First-principles data

1. tetragonal RuCu2Al2 (I4/mmm, no. 139): r²SCAN bulk modulus 172 GPa